Computed values

Formula & Space group & System & Functional & Remark & Total spin moment ms of the cell [μ_B] \\
\hline
SnHfSe4 & P-3m1 & substitutional vanadium on the Sn site, sublattice concentration 1/6 & r²SCAN+D3(BJ) & doubtful & 1 \\